First-principles data

* AlInO2 (I4mm): MACE-MPA-0+D3(BJ) (machine-learned potential) average volume per atom 15 Å³ per atom
* RhPSe (P213): HSE06 average volume per atom 16 Å³ per atom
* Ag1 Au1 Co1 Sn2 (P3m1, no. 156): r2SCAN average volume per atom 19 Å³ per atom
* Fe2 Os1 P4 Ru1 (Pm, no. 6): PBEsol average volume per atom 12 Å³ per atom
* HfTa6Mo2 (C2/m): r2SCAN average volume per atom 18 Å³ per atom
* Fe2 Ir1 (Cmcm, no. 63): PBEsol (remark: not the ground state; doubtful) average volume per atom 11 Å³ per atom
* Br4 Cl2 Rb2 Ti1 (I4/mmm, no. 139): PET-OMat-S+D3(BJ) (machine-learned potential) average volume per atom 30 Å³ per atom
* B2 MoW: LDA average volume per atom 15 Å³ per atom
* Fe13 Ga3 (Amm2, no. 38): PET-OMat-S (machine-learned potential) average volume per atom 12 Å³ per atom
* Fe2 Ge3 Sc2 Si1 Zr2 (Cm, no. 8): HSE12s average volume per atom 16 Å³ per atom
* Bi1 Nb1 Si1 (P4/nmm, no. 129): PET-OMat-S (machine-learned potential) average volume per atom 20 Å³ per atom
* Mo1 S5 Se1 Ta2 (Cm, no. 8): HSE06+D3(BJ) average volume per atom 18 Å³ per atom
* LaPrMo4Si4C2 (I4/mmm): r2SCAN average volume per atom 16 Å³ per atom
* Cl1 Sc1 Te1 (Pmmn, no. 59): HSE06+D3 average volume per atom 29 Å³ per atom
* Ni4 Pt1 Zr1 (F4̄3m, no. 216): HSE06 average volume per atom 13 Å³ per atom
* Cd2Zn3S2Te3 (R3m): HSE06 average volume per atom 28 Å³ per atom